Computed values

Bi2Ge3Te6 in R3m was studied in HSE12, where its density of states within about 0.4 eV of the Fermi level equals 0.167 states/eV per atom.